Calculated properties

Crystal; Space group; Case; Method; Remark; Result; measured
BiYCd2O4Br2; Pm, monoclinic; S-for-Br substitution (S_Br) (2-fold site), S doping level: 25%; PBEsol; -; "theoretical max. energy gap near EF 2.441 eV; theoretical E_LUMO − E_HOMO 0.134 eV"; -
rock salt NaF; Fm-3m, cubic; Ag-for-Na substitution (Ag_Na), on 1 of 16 sublattice sites; PBEsol; -; "a-axis lattice constant 4.651 Å; average distance from the dopant site to its 6 nearest neighbors 2.409 Å; change in cell volume per atom 1.551 %"; -
H-LaBO3; P21/m; (010) surface, 7.7 Å film; LDA; -; EA 2.81 eV; -
TaGaC2; R3m, rhombohedral; (11-20) facet, thickness t = 5.2 Å; PET-MAD-S 1.6 (machine-learned potential); -; specific surface energy 2.09 J/m²; -
Ga3PAsSb; Imm2, orthorhombic; neutral P-on-Sb antisite (P_Sb), 30-site supercell, all Δμ = 0 relative to the elemental phases; PET-OMAD-S (machine-learned potential); -; formation energy -0.61 eV; -
ordered In0.25Al0.75N; P3m1, trigonal; neutral vacant N site (Va_N) (site 2 of 4), 32-site supercell, all Δμ = 0 relative to the elemental phases; PBE+D3(BJ); doubtful: it includes the strain energy of another functional's geometry; formation energy 4.69 eV; -
β-Si3N4; -; C-for-N substitution (C_N) (site 2 of 2), C doping level: 6.25%; LDA; doubtful; "total magnetic moment per cell 0.500 μ_B; maximum atom-resolved spin moment 0.323 μ_B"; -
ordered AlP0.5As0.5; P3m1, trigonal; -; PBEsol; -; atomic volume 21.7 Å³/atom; -
ordered Ge0.5Si2.5N4; Pm, monoclinic; -; HSE06@PBE; -; "theoretical max. energy gap near EF 5.436 eV; theoretical E_LUMO − E_HOMO 5.436 eV"; -
Bi; -; (11-20) film, about 12 Å thick; PBEsol; doubtful; average DOS within approximately ±0.2 eV of the Fermi level 0.125 states/eV per atom; -
NiB; Cmcm; neutral Ni vacancy, 24-atom cell; PBE; -; "avg. 1NN radial relaxation around the defect (+ outward, − inward) -0.005 Å; max. displacement of host atoms 0.092 Å"; -
h-ScN; P63/mmc; -; PBE; -; formation energy per atom -1.83 eV/atom; ScN (Fm-3m): formation enthalpy = -75 kcal/mol (298 K)